{"compound": "orthorhombic Mn2Al2SiGe", "space_group": "Imma, orthorhombic", "method": "r2SCAN", "remark": "doubtful: it includes the strain energy of another functional's geometry", "energy of mixing ΔE_mix (reference states: MnAlGe and MnAlSi, both in space group P4/nmm) [meV per atom]": 12.68}
{"compound": "Mn4Al4SiGe3", "space_group": "I4mm", "method": "r2SCAN", "remark": "doubtful: it includes the strain energy of another functional's geometry", "energy of mixing ΔE_mix (reference states: MnAlGe and MnAlSi, both in space group P4/nmm) [meV per atom]": 9.812}